MgAl2As2Se2S2 (P-3m1, no. 164), temperature: 300 by r²SCAN+rVV10 => lattice thermal conductivity along the most conductive direction at 300 K (dispersion-corrected r2SCAN) 25.5 W m-1 K-1, κ_L (avg., isotopically pure, 300 K, r2SCAN-BTE) 18.27 W m-1 K-1, 4-phonon to total scattering rate ratio for heat-carrying modes (phonon BTE, r2SCAN, 300 K) 9 %, thermal-conductivity-weighted median phonon mean free path at 300 K from r2SCAN BTE calculations 69.5 nm, BTE-calculated LTC along the a axis at 300 K using r2SCAN 25.54 W m-1 K-1, lattice thermal cond. κ_latt ∥ b (T = 300 K, r2SCAN, Boltzmann eq.) 25.54 W m-1 K-1
NaGaCl4 (I-4) by G0W0 with spin-orbit coupling => computed bandgap energy 7.78 eV
KTaN2 (potassium tantalum nitride) (I-42d, no. 122) by HSE06 hybrid DFT => E_form -0.96 eV per atom
Nb3CP2 (P63/mmc, no. 194) by r²SCAN+rVV10 => computed bandgap energy 0.00 eV
Zr3GeO8 (I-42m, no. 121) by r2SCAN meta-GGA => static dielectric constant κ 23.1
BaAl2Se4 (Cccm), gap: G0W0, wavelength: 230, thickness: 500 by r2SCAN meta-GGA => computed Kane energy E_P of the lowest direct interband transition 0.00 eV
LaIrSi2 (Cmcm) by linear response in r²SCAN => electron-phonon coupling constant λ 0.63
Hf2TlS (P-6m2) by r2SCAN meta-GGA => E_form -0.80 eV per atom